Task: estimate the r²SCAN result for Te2O5 (tellurium pentoxide) [P2_1].
Answer: bulk modulus 52 GPa

In experiments on V6Cu11O26 (P-1), the density is 4.776 g/cm³ (fingerite, from X-ray cell).
Q: What does r2SCAN+U give for fingerite (V6Cu11O26)?
A: The density is 4.82 g/cm³ and the energy above competing phases is 11 meV/atom.

Task: estimate the HSE result for Sr4As2O [I4/mmm].
Answer: theoretical band gap 1.8 eV

Q: What does HSE give for SrBa3N2F2 [R3m]?
A: The theoretical least direct gap is 2.06 eV.

Task: estimate the r²SCAN result for GaOF [P4_12_12].
Answer: shear modulus 31 GPa and Young's modulus 85 GPa

Task: estimate the r²SCAN result for CoHf2As [P2_1/m].
Answer: volume 17 Å³ per atom

Q: What does the RPA on the spins' coupling (on r2SCAN+U's orbitals) give for Y3VO6 [R-3] (remark: too small to rank the orders)?
A: The lead of parallel spins by the RPA is 0.0 meV per magnetic atom.

Q: What does r²SCAN give for KNaO2H2 [P2_1/m]?
A: The bulk modulus is 28 GPa.

Q: What does r²SCAN give for the FeAsO3 (001) surface [Pnma]?
A: The ionization potential is 5.9 eV.

In experiments on VFe (Pm-3m), the ordered moment is 0.9 μB (for Fe, ordered alloy, sublattice average, slight atomic disorder, neutron diffraction) and the saturation moment per atom is 0.49 μB (CuZn type, 0 K, ordered state).
Task: estimate the r²SCAN result for VFe [Pm-3m].
Answer: largest atomic moment 2.46 μB, magnetisation 0.37 T and size of the spin polarisation at Fermi level 33 %

Q: What does r²SCAN give for the wadsleyite-type dicobalt silicate (001) surface?
A: The surface energy is 1.2 J/m².

Task: estimate the r²SCAN result for Nb2ZrC2 [R3m].
Answer: net moment 0.0 μB per atom

Task: estimate the r2SCAN+U+rVV10 result for PbCeV2O8 [I-4m2].
Answer: net moment 0.0 μB per atom

Task: estimate the derived from r2SCAN and from the RPA on formation and cohesion (on r2SCAN's orbitals) result for IrO2 (iridium(IV) oxide) [P4_2/mnm].
Answer: disagreement between the RPA's formation energy and the functional's 0.149 eV per atom

Task: estimate the r²SCAN result for the (110) surface of ZrCr2 [Cmcm].
Answer: work function 3.9 eV

Task: estimate the PBEsol+DMFT at 600 K, paramagnetic result for PdCr2O6 [P42/mnm] (double counting: following, bands: pbesol, kelvin: 600).
Answer: gap of the paramagnet by DMFT 0.0 eV, paramagnet's largest lasting local moment along one axis by DMFT 1.92 μB and largest instantaneous local moment along one axis by DMFT 2.36 μB

Q: What does r²SCAN give for GaCd2CuTe4 [I-42m]?
A: The shear modulus is 19 GPa and the Young's modulus is 50 GPa.

Task: estimate the r²SCAN result for Ga2Ti6N [P4/mmm].
Answer: shear modulus 62 GPa and Young's modulus 163 GPa

Task: estimate the r²SCAN result for In3Tm2 [Fdd2].
Answer: density 9.03 g/cm³, energy above competing phases 16 meV/atom and states at Fermi level 0.59 per eV per atom

Q: What does HSE give for CdSiAsP [I2_12_12_1]?
A: The volume is 23 Å³ per atom.

Q: What does r²SCAN give for Ga2Ti3O [P4_132]?
A: The energy of formation is -1.3 eV per atom.

Q: What does HSE give for SiAsS [C2/m]?
A: The theoretical band gap is 1.9 eV.

Experiment gives ThN (Fm-3m) a work function of 3.1 eV.
Task: estimate the r²SCAN result for the rock-salt thorium nitride (100) surface [Fm-3m].
Answer: work function 2.2 eV

Task: estimate the r2SCAN+U result for Mo3Ni2O8 [P6_3mc].
Answer: theoretical least direct gap 2.28 eV